[PBEsol] amorphous Si3N4 with 4.3 NH2 and 4.3 NH per nm², band of the N-H stretch of NH bonded to two Si (one mode per cell) at the reacting site before the step N-H* + SiMe3(NMe2) → N-SiMe3* + HNMe2, 1.2 nm² cell (remark: not checked against measurements; one small patch, and a learned potential made the glass): infrared intensity (per cell, field normal to the surface) = 1.5 km/mol
[RPBE//rev-vdW-DF2] the reaction Hf(CH3)2* → Hf(CH2)(CH3)* + H* on Si-terminated HfSi(210) (axes b < c < a): activation barrier from the adsorbed reactant = 1.12 eV